Simulation summary

| Formula | Space group | System | Functional | Remark | Result |
|---|---|---|---|---|---|
| BiRu₈Y₆Sb | P2/m | - | WC | - | density of states within about 0.4 eV of the Fermi level 0.661 states/eV per atom |
| (110) ZnCuLaMg surface | F4̄3m | 9.7 Å film | MS-PBEl | doubtful: it includes the strain energy of another functional's geometry | surface energy 0.9 J/m2 |
| (001) AlCuNi surface | Cmcm | 9.5 Å film | r2SCAN | - | mean distance to the nearest neighbour 2.444 Å; distance between the film's outermost nuclei 7.737 Å; shortest distance between two atoms 2.405 Å |
| PtN2 | Pa-3 | Cr substituting for Pt, 1 in 8 | r2SCAN-L | doubtful: the moment doesn't fit the electron count, so bands are partly filled on this k-mesh | net spin moment of the cell 2.722 μB; largest spin moment on one atom 2.778 μB |
| NiAuSb | F4̄3m | Pt atom occupying an Au lattice site, 1 in 8 | HSE06 | - | density of states within about 0.4 eV of the Fermi level 0.412 states/eV per atom |
| Bi₂AgF₈ | C2/m | - | r2SCAN | doubtful: the average over energy may be far from the value at the Fermi level itself, and can even change the other way | density of states within about 0.4 eV of the Fermi level 0.301 states/eV per atom |
| Zr2ZnN | Cmcm | (001) surface, 6.6 Å film | PBEsol | - | surface energy 1.8 J/m2 |
| CuZn2Al | I4/mmm | (100) surface, 3.8 Å film | r2SCAN | - | computed band gap 0.0 eV |